{"formula": "cooperite (PtS)", "case": "Si at the S position (Si_S), site fraction 1/16", "measured": "undoped PtS (P42/mmc): band gap = 0.64 eV (thermal gap)", "xc": "optB86b-vdW", "remark": "doubtful: the moment doesn't fit the electron count, so bands are partly filled on this k-mesh", "theoretical largest spacing between adjacent energy levels near the Fermi level [eV]": 0.211, "theoretical energy of the lowest unoccupied state relative to the highest occupied state [eV]": 0.000}